DFT-PBEsol run on RP-structured Sr₂TiO₄, (001) film clamped to the lattice of LaNiO3, space group I4/mmm (remark: not checked against measurements) finished: lowest zone-centre optical mode frequency (28-atom cell, LO–TO splitting neglected) = 53 1/cm, maximum optical phonon frequency at Γ (28-atom cell, LO–TO splitting neglected) = 879 1/cm
DFT-PBEsol run on superlattice of alternating rutile TiO₂ and GeO₂ layers in the (001) orientation, 3 and 1 cation planes in turn, stress-free, space group Amm2 (remark: not checked against measurements) finished: lowest zone-centre optical mode frequency (12-atom cell, LO–TO splitting neglected) = 102 1/cm, maximum optical phonon frequency at Γ (12-atom cell, LO–TO splitting neglected) = 798 1/cm